Calculated properties

crystal; space group; system; theory; longitudinal modulus, as AMSET was given it [GPa]
Sc2SeS2; C2/m, No. 12; temperature: 300, bands: hse06, carriers: holes, doping: 19; strained cells' stresses (r2SCAN); 113
CdSiN2; Pna21; -; strained cells' stresses (r2SCAN); 320
K3Cd2SbO6; C2/m; temperature: 300, bands: hse06, carriers: electrons, doping: 19; strained cells' stresses (r2SCAN); 148
Cd4Te3Se; P-43m; -; strained cells' stresses (r2SCAN+rVV10); 63
InGeSe3; R-3, No. 148; temperature: 600, bands: hse06, carriers: electrons, doping: 19; strained cells' stresses (r2SCAN+rVV10); 57
Cu2MgGeTe4; I-42m, No. 121; temperature: 600, carriers: electrons, doping: 19; strained cells' stresses (r2SCAN+rVV10); 81
LiInO2; I41/amd; -; strained cells' stresses (r2SCAN); 190
stannite CuZn2GaSe4; -; temperature: 600, bands: hse06, carriers: holes, doping: 19; strained cells' stresses (r2SCAN); 110
SrBiO2Cl; Cmcm, No. 63; -; strained cells' stresses (r2SCAN+rVV10); 81
Al2Te2Se; Imm2, No. 44; -; strained cells' stresses (r2SCAN+rVV10); 55
ZrTe2O8; C2/c, No. 15; temperature: 300, carriers: electrons, doping: 19; r²SCAN; 273
Cu2Ga2SeS3; C2, No. 5; temperature: 900, bands: hse06, carriers: holes, doping: 19; strained cells' stresses (r2SCAN); 131
Zn2Si2SbAs3; C2, No. 5; -; strained cells' stresses (r2SCAN+rVV10); 133
half-Heusler TaRuSb; -; -; strained cells' stresses (r2SCAN); 296
MgMoN2; P63/mmc; -; strained cells' stresses (r2SCAN); 534
CdIn2SnP4; I-42m, No. 121; temperature: 300, bands: hse06, carriers: holes, doping: 19; strained cells' stresses (r2SCAN+rVV10); 113